1. As2 Ga2 O7 Sr1 (space group R32): HSE06 with spin-orbit coupling where it matters, over all directions mean electron mass 1.67 m_e
2. cubic BaF2(111) grown on chalcopyrite-type CuPN2(100): r2SCAN+rVV10 with HSE06 band edges valence offset (film less substrate) -3.61 eV, conduction offset (film less substrate) 1.94 eV
3. cubic BaSnO3(100) covered by fcc Pt(100): r2SCAN+rVV10 (remark: this method failed a lab check: work of separation) work of separation 2.00 J/m²
4. cubic TaIr3(111) covered by cubic Ir(111): r2SCAN+rVV10 work of separation 6.12 J/m², shortest distance across 2.72 Å, contact potential 0.167 eV
5. triclinic HfZrO4(001) [baddeleyite (001)] covered by orthorhombic Ir2Si(010), fit 2: r2SCAN+rVV10 shortest distance across 1.71 Å, interface dipole 0.722 eV
6. orthorhombic BaGeO3(001) covered by fcc Ag(100): r2SCAN+rVV10 shortest distance across 2.36 Å, interface dipole 1.52 eV
7. trirutile Bi2MgO6(101) covered by orthorhombic Si2N2O(110), fit 2: r2SCAN+rVV10 work of separation 3.40 J/m², shortest distance across 1.45 Å, interface dipole -0.757 eV
8. trigonal PtS2(0001) grown on orthorhombic Al4CO4(110): r2SCAN+rVV10 with HSE06 band edges valence offset (film less substrate) 1.08 eV, conduction offset (film less substrate) -2.93 eV
9. tetragonal TaAs(001) covered by body-centered tetragonal In(001), fit 2: r2SCAN+rVV10 shortest distance across 2.90 Å, contact potential -0.234 eV
10. interface of In0.5Al0.125Ga0.375As0.125Sb0.875 with In0.875Al0.125As0.125Sb0.875 on a (001) In0.5Al0.125Ga0.375As0.125Sb0.875 substrate: HSE06 with spin–orbit coupling electron barrier from the first layer into the second -0.0226 eV, hole barrier from the first layer into the second -0.118 eV, calculated first layer's gap 0.389 eV, calculated second layer's gap 0.248 eV
11. tetragonal LaOF(001) grown on cubic Cu3NbSe4(100): r2SCAN+rVV10 with HSE06 band edges valence offset (film less substrate) -1.47 eV, conduction offset (film less substrate) 2.78 eV
12. trigonal CaSb2O6(10-12) grown on kesterite Cu2ZnSnS4(100): r2SCAN+rVV10 with HSE06 band edges valence offset (film less substrate) -2.98 eV, conduction offset (film less substrate) 0.490 eV
13. fcc Cu(100) on a cubic KNiF3(100) substrate: r2SCAN+rVV10 with HSE06 band edges (remark: this method failed a lab check: a barrier's change between two metals on one substrate) electron barrier 2.77 eV, hole barrier 3.48 eV
14. CH/BiOI bilayer: r2SCAN+rVV10 (remark: unreliable, as it has next to no gap) binding energy 12.0 meV/Å², spacing 2.96 Å, interface dipole -0.333 eV
15. P-3m1 SrMg2N2(0001) on F-43m GaAs(110): r2SCAN+rVV10 with HSE06 band edges valence offset (film less substrate) 0.146 eV, conduction offset (film less substrate) 1.79 eV
16. Ia-3 Lu2O3(110) on R32 Ga7Te10(01-12): r2SCAN+rVV10 work of separation 0.940 J/m², shortest distance across 1.87 Å, interface dipole -1.84 eV
17. Pm-3m CsBr(110) on Fd-3m Si(111), fit 4: r2SCAN+rVV10 shortest distance across 2.44 Å
18. orthorhombic SrBi2Ta2O9(100) covered by hexagonal Zr5Al3C(10-10), fit 2: r2SCAN+rVV10 (remark: this method failed a lab check: work of separation) work of separation 3.76 J/m²
19. Fd-3m CoCr2O4(100) on F-43m TiPtGe(100): r2SCAN+rVV10 work of separation 2.97 J/m², shortest distance across 1.88 Å, interface dipole 0.376 eV
20. tetragonal CdGeAs2(110) covered by fcc Au(110): r2SCAN+rVV10 (remark: this method failed a lab check: work of separation) work of separation 1.45 J/m²
21. WSeTe/PtO2 bilayer: HSE06 with r2SCAN's spin-orbit shift (remark: unreliable, as it has next to no gap) calculated lower sheet's gap 3.43 eV, calculated upper sheet's gap 1.49 eV
22. (110) O6 Si2 Zr1 surface (space group C2/c): r2SCAN ionization energy 7.16 eV
23. tetragonal ZnGa2Te4(100) covered by tetragonal TaMoN(001): r2SCAN+rVV10 shortest distance across 2.83 Å, interface dipole -2.84 eV
24. tetragonal CuInSe2(110) covered by chalcopyrite CuAlTe2(110): r2SCAN+rVV10 work of separation 1.09 J/m², shortest distance across 2.38 Å, interface dipole -0.0502 eV
25. HfS2/Bi2Se3 bilayer: HSE06 with r2SCAN's spin-orbit shift calculated lower sheet's gap 0.915 eV, calculated upper sheet's gap 2.01 eV
26. cubic ZnS(110) covered by orthorhombic Cr3C2(001): r2SCAN+rVV10 shortest distance across 2.24 Å, interface dipole 0.683 eV
27. C2/m SrBi2O4(100) on P63/mmc MoTe2(0001): r2SCAN+rVV10 with HSE06 band edges valence offset (film less substrate) -0.587 eV, conduction offset (film less substrate) 1.74 eV
28. tetragonal Ta2Si(112) covered by monoclinic NbAs2(10-1): r2SCAN+rVV10 work of separation 2.72 J/m², shortest distance across 2.44 Å, contact potential 1.18 eV
29. orthorhombic Ag3PSe4(010) grown on tetragonal LaOF(101): r2SCAN+rVV10 with HSE06 band edges valence offset (film less substrate) 1.88 eV, conduction offset (film less substrate) -3.19 eV
30. InSe/WS2 bilayer: r2SCAN+rVV10 binding energy 14.4 meV/Å², spacing 3.47 Å, interface dipole 0.0228 eV
31. Fm-3m Pd(111) on P21/m HfTe3(001), fit 2: r2SCAN+rVV10 work of separation 1.71 J/m², shortest distance across 2.61 Å, contact potential 0.358 eV
32. cubic CaO(100) covered by orthorhombic CaAg(111): r2SCAN+rVV10 (remark: this method failed a lab check: work of separation) work of separation 0.573 J/m²